Simulation summary

Q: What does r²SCAN give for SrAg5Se4 (Immm, No. 71)?
A: The mean interband ε2 from 800 to 2500 nm is 5.7.

Q: What does r²SCAN give for Ti2Ni2Sn (Cmmm)?
A: The mean interband ε2 from 800 to 2500 nm is 33.

Task: estimate the r²SCAN result for URu2Zn (P4/mmm, No. 123).
Answer: mean interband ε2 from 800 to 2500 nm 43

Q: What does r²SCAN+rVV10 give for TaTe2 (R-3m)?
A: The mean interband ε2 from 800 to 2500 nm is 11.

Task: estimate the r²SCAN result for GdB4 (P4/mbm, No. 127).
Answer: mean interband ε2 from 800 to 2500 nm 28

Task: estimate the r²SCAN result for MnCo4Ga3 (Pmmm, No. 47).
Answer: mean interband ε2 from 800 to 2500 nm 28

Q: What does r²SCAN give for MgPt12In3 (P4/mmm, No. 123)?
A: The mean interband ε2 from 800 to 2500 nm is 32.

Task: estimate the r²SCAN result for La3Pt4Cu2 (C2/m).
Answer: mean interband ε2 from 800 to 2500 nm 26

Task: estimate the r²SCAN result for Y2Ni3AuSi4 (P-4m2, No. 115).
Answer: mean interband ε2 from 800 to 2500 nm 24

Q: What does r²SCAN give for Cu4Au5Zn (P4/mmm, No. 123)?
A: The mean interband ε2 from 800 to 2500 nm is 12.

Task: estimate the r²SCAN result for HfNbZn2 (P4/mmm, No. 123).
Answer: mean interband ε2 from 800 to 2500 nm 32

Q: What does r²SCAN give for RhPtGe4 (C2/c)?
A: The mean interband ε2 from 800 to 2500 nm is 32.

Q: What does r²SCAN give for Sc5GeTe4 (I4/m, No. 87)?
A: The mean interband ε2 from 800 to 2500 nm is 7.3.

Task: estimate the r²SCAN result for Ca6Ni2Cu (Immm, No. 71).
Answer: mean interband ε2 from 800 to 2500 nm 35

Q: What does r²SCAN give for Ba6Mg5Ag (Cmmm, No. 65)?
A: The mean interband ε2 from 800 to 2500 nm is 19.

Q: What does r²SCAN give for Ca3IrSi3 (Cmcm, No. 63)?
A: The mean interband ε2 from 800 to 2500 nm is 14.